Calculated properties

| Crystal | Space group | Case | Functional | Remark | Overall reaction energy, normalized per atom removed [eV] |
|---|---|---|---|---|---|
| ScF3 (bulk) | Pm-3m | etch reaction ScF3(s) + 3 HCOOH(g) → Sc(HCOO)3(g) + 3 HF(g) | r²SCAN+rVV10 | - | 3.38 |
| bulk ZrF4 | C2/c | etch reaction ZrF4(s) + 3 HCOOH(g) → ZrF(HCOO)3(g) + 3 HF(g) | ωB97M-V//r²SCAN+rVV10 | only r2SCAN+rVV10 has a lab check's verdict | 3.08 |
| bare α-Al2O3(0001) | - | reaction Al* + 3 CH3OH(g) → Al vacancy holding 3 H + Al(OCH3)3(g) at a top Al atom (originally bonded to 3 O), 1.37 nm² cell | r²SCAN+rVV10 | this method missed its lab check on which materials etch | -0.46 |
| GaF3(01-12) with one added GaF3 unit | - | reaction Ga* + 3 F* + Sn(acac)2(g) → GaF2(acac)(g) + SnF(acac)(g) at the added Ga atom (originally bonded to 6 F), 2.01 nm² cell | RPBE//r²SCAN+rVV10 | r2SCAN+rVV10 missed its lab check on which materials etch | -0.35 |
| surface-fluorinated wurtzite ZnO(10-10), θ(F) = 11.9 nm⁻² | - | reaction Zn* + 2 F* + CH3OH(g) → Zn vacancy + ZnF(OCH3)(g) + HF(g) at a top Zn atom (originally bonded to 4 F and 1 O), lateral cell area of 1.34 nm² | RPBE//r²SCAN+rVV10 | r2SCAN+rVV10 missed its lab check on which materials etch; the surface is metastable, as it has a lower form | 1.79 |
| HfF4 (bulk) | C2/c | etch reaction HfF4(s) + NH3(g) → HfF4(NH3)(g) | ωB97M-V//r²SCAN+rVV10 | only r2SCAN+rVV10 has a lab check's verdict | 1.66 |
| chlorinated monoclinic HfO2(-111), with 9.2 Cl per nm² | - | reaction Hf* + 4 Cl* + 4 H2(g) → Hf vacancy + HfH4(g) + 4 HCl(g) at a top Hf atom (originally bonded to 4 O and 3 Cl), 1.31 nm² cell | rev-vdW-DF2//r²SCAN+rVV10 | r2SCAN+rVV10 missed its lab check on which materials etch; includes the strain of a crowded layer; may include a rearrangement of the surface | 9.36 |
| F-terminated bixbyite In2O3(111) (3.4 F nm⁻²) | - | reaction In* + 3 F* + 2 Ga(NMe2)3(g) → In vacancy + InF(NMe2)2(g) + 2 GaF(NMe2)2(g) at a top In atom (originally bonded to 3 O and 3 F), lateral cell area of 1.78 nm² | rev-vdW-DF2//r²SCAN+rVV10 | r2SCAN+rVV10 missed its lab check on which materials etch | 4.98 |
| α-AlF3(01-12) with an added AlF3 monomer | - | reaction Al* + 3 F* + SiI4(g) → AlF2I(g) + SiFI3(g) at the added Al atom (originally bonded to 5 F), lateral cell area of 1.92 nm² | ωB97M-V//r²SCAN+rVV10 | r2SCAN+rVV10 missed its lab check on which materials etch | 3.06 |
| fluorinated m-ZrO2(-111) with 18.0 F/nm² | - | reaction Zr* + 4 F* + Si(CH3)3(OCH3)(g) → Zr vacancy + ZrF3(OCH3)(g) + SiF(CH3)3(g) at a top Zr atom (originally bonded to already come out onto the surface, 6.4 Å from its site, and has 6 F), on a reconstructed surface, cell area 1.33 nm² | rev-vdW-DF2//r²SCAN+rVV10 | r2SCAN+rVV10 missed its lab check on which materials etch; the surface has many rebuilt forms, and lower ones may exist; the surface is metastable, as it has a lower form | 1.85 |
| ZrF4 (amorphous) | - | reaction Zr* + 4 F* + 3 HCl(g) → Zr vacancy + ZrFCl3(g) + 3 HF(g) at a top Zr atom (originally bonded to 6 F), lateral cell area of 1.39 nm² | rev-vdW-DF2//r²SCAN+rVV10 | r2SCAN+rVV10 missed its lab check on which materials etch; one site of one small amorphous model | 3.07 |
| MgCl2 (bulk) | R-3m | etch reaction MgCl2(s) + HCOOH(g) → MgCl(HCOO)(g) + HCl(g) | r²SCAN+rVV10 | - | 2.47 |